HgCd2SeTe2 (P3m1) / Stillinger-Weber (force field) / bulk modulus: 46 GPa
ordered Al2S1.5Se1.5 (P2/m), -1.5% [100] uniaxial strain / PBE+D3(BJ) / longest Se bond length in the first coordination shell: 2.713 angstrom / average lateral strain: 0.344 %
AuCuSn (I4/mmm) / PBE / mean atomic volume: 18.8 A^3/atom
zinc blende GaN (F-43m), biaxially strained by +3% in the (001) plane, cell otherwise fixed / GFN1-xTB (tight binding) / energy relative to the unstrained structure: 14.86 meV per atom / mean in-plane stress σ_∥ (positive = tensile): 5.743 GPa